Mo2W5 (space group R-3m), on the lattice of Ti2W5 by HSE06 → N(E) within ~0.2 eV of EF 0.344 states/eV per atom
V₃Zr₃C₅N (space group P4/mmm) by r2SCAN → theoretical band gap 0.0 eV
Co₄CuNb (space group F4̄3m) by PBEsol → V/N 12 Å³/atom
ZnRu₂V (space group P4/mmm) by r2SCAN → intrinsic resistivity at 300 K 28 μΩ·cm
AlZr₂ (space group I4/mcm), uniaxial [100] strain of +3% by r2SCAN → N(E) within ~0.2 eV of EF 1.084 states/eV per atom, E_strain 5.077 meV per atom, uniaxial normal stress (compression negative) 2.743 GPa
P₂Se₃ (space group P3̄m1) by HSE12s → theoretical minimum direct band gap 0.746 eV
AgPtLu₂ (space group P4/mmm) by PBEsol → enthalpy of formation -0.8 eV atom⁻¹
Zn₂HgBeS₄ (space group R3m), uniaxial [11̄00] strain of +0.75% by DD-RSH-CAM → theoretical band gap 2.5 eV
CuCoBa₄O₆ (space group C2/m) by LDA (remark: doubtful: it includes the strain energy of another functional's geometry) → enthalpy of formation -2.4 eV atom⁻¹
AuMnSc₂C (space group P4/mmm), at p = 4 GPa by PET-OMat-S (machine-learned potential) (remark: not the ground state; without LO-TO splitting) → top zone-centre optical mode 752 cm^-1
WNbSe₂Te₂ (space group P6̄m2) by r2SCAN+rVV10 → N(E) within ~0.2 eV of EF 0.698 states/eV per atom
ordered MgGeP₀.₅Sb₁.₅ (space group C2) by PBEsol → B0 48 GPa
AlB₂ (space group P6/mmm), uniaxial [112̄0] strain of -1.2% by MACE-MPA-0 (machine-learned potential) → E_strain 1.297 meV per atom, uniaxial normal stress (compression negative) -4.221 GPa
Ga2AlN2P (space group P3m1) by r2SCAN → V/N 14 Å³/atom
η-Mn₃N₂, uniaxially strained by -2.4% along [001], zero transverse strain by r2SCAN → net spin moment 0.0 μ_B/atom
Ga₃BP₄ (space group R3m) by GW (G0W0 from r2SCAN) → theoretical minimum direct band gap 1.631 eV